Crystal, Space group, System, Functional, Remark, Result
trigonal C2 Ge2 Si3 Sn1, P3m1, "neutral germanium antisite on the silicon site (Ge_Si) (site 1 of 6), 48 atoms/cell", r²SCAN, -, electronic DOS in a window of about ±0.4 eV centered on the Fermi energy 0.100 states/eV per atom
monoclinic Hf1 S2 Se2 Ta1, Cm, -, optPBE-vdW, -, electronic DOS in a window of about ±0.4 eV centered on the Fermi energy 0.343 states/eV per atom
L12 AuCu3, Pm-3m, "W substituting for Au, 1 in 8", GGA-PBEsol, -, electronic DOS in a window of about ±0.4 eV centered on the Fermi energy 0.388 states/eV per atom
NbWS2Te2, -, "P substituting for S (next to 2 Nb and 1 W) in a sheet, 1 in 12", r2SCAN+SOC, "doubtful: the cells may differ in a second way, such as a distortion that only some of them made, so their differences needn't come from the stated change", electronic DOS in a window of about ±0.4 eV centered on the Fermi energy 0.449 states/eV per atom
Ca3Pd7Ag2, C2/m, "neutral Pd-on-Ca antisite (16-fold site), 36-atom cell", HSE, -, electronic DOS in a window of about ±0.4 eV centered on the Fermi energy 0.346 states/eV per atom
cubic Ag1 F6 Fr2, Fm-3m, "neutral copper at an interstitial site (Cu_i), 36 atoms/cell", GGA-PBEsol, "doubtful: the average over energy may be far from the value at the Fermi level itself, and can even change the other way", electronic DOS in a window of about ±0.4 eV centered on the Fermi energy 0.167 states/eV per atom
monoclinic Se10 Sn2 Ti2 Zr1, C2/m, -, LDA, -, electronic DOS in a window of about ±0.4 eV centered on the Fermi energy 0.282 states/eV per atom
orthorhombic As2 Ir1 La1 Rh1, Cmme, "phosphorus-for-arsenic substitution (P_As) (4-fold site), substituted fraction x = 1/12", GGA-PBEsol, -, electronic DOS in a window of about ±0.4 eV centered on the Fermi energy 0.580 states/eV per atom
cubic Co4N (tetracobalt nitride), Pm-3m, "magnesium-for-cobalt substitution (Mg_Co) (12-fold site), 3.12% Mg-doped", r²SCAN, -, electronic DOS in a window of about ±0.4 eV centered on the Fermi energy 0.841 states/eV per atom; DOS spin polarization near E_F -77.29 %; M_tot per cell 51.35 μ_B; maximum local spin moment 2.110 μ_B
tetragonal Al3 Ga4 In1 La2, P-4m2, -, r²SCAN, -, electronic DOS in a window of about ±0.4 eV centered on the Fermi energy 0.405 states/eV per atom
rhombohedral Ge3 Si10 Sn1, R3m, "neutral silicon vacancy (V_Si) (site 4 of 10), 42 atoms/cell", GFN1-xTB (tight binding), -, electronic DOS in a window of about ±0.4 eV centered on the Fermi energy 0.295 states/eV per atom
monoclinic ordered Ta0.25Nb0.75Co, Pm, -, r2SCAN+rVV10, -, electronic DOS in a window of about ±0.4 eV centered on the Fermi energy 0.668 states/eV per atom